[r2SCAN+U] FeAl(BO3)2 (R32): bulk modulus K = 211 GPa
[PBEsol] Al₃Ga₃Os₆Ru₃GeSi₈ (No. 2): bulk modulus K = 208 GPa
[r2SCAN] Zr₄ScB₆C₂ (No. 166): bulk modulus K = 223 GPa
[r2SCAN] BiY₃Sb₂ (No. 71): bulk modulus K = 62 GPa